Sc5NiAg4 in P4/mmm
functional: DFT (PBEsol)
bulk modulus: 97 GPa

tetragonal Ni$_3$Pd in I4/mmm, #139
functional: r2SCAN meta-GGA
bulk modulus: 205 GPa

orthorhombic Al$_4$NiPtAgIr in Pmmm, #47
functional: DFT (PBEsol)
bulk modulus: 174 GPa

trigonal SnGe$_8$Si$_3$ in P3m1, #156
functional: GFN1-xTB (tight binding)
bulk modulus: 69 GPa

cubic RhCoCr$_4$ in F$\bar{4}$3m, #216
functional: SevenNet-l3i5 (machine-learned potential)
bulk modulus: 203 GPa

Pt5Ni7 in Cm
functional: SevenNet-0 (machine-learned potential)
bulk modulus: 218 GPa

tetragonal Sc$_5$CN$_4$ in I4/m, #87
functional: PET-OMAD-S (machine-learned potential)
bulk modulus: 192 GPa

tetragonal ordered Cd$_{0.5}$Hg$_{0.5}$Te in P4/mmm, #123
functional: MACE-MPA-0 (machine-learned potential)
bulk modulus: 42 GPa

monoclinic VBaI$_4$ in P2/m, #10
functional: PET-OMat-S+D3(BJ) (machine-learned potential)
bulk modulus: 15 GPa

trigonal GeGaPSe in P3m1, #156
functional: PET-OMat-S+D3(BJ) (machine-learned potential)
bulk modulus: 40 GPa

monoclinic Bi$_3$Cd$_4$SbO$_{14}$ in C2/m, #12
functional: SevenNet-l3i5 (machine-learned potential)
bulk modulus: 117 GPa

orthorhombic AuPtMo in Cmmm, #65, same cell size and shape as MoPdPt
functional: PET-OMat-S (machine-learned potential)
bulk modulus: 266 GPa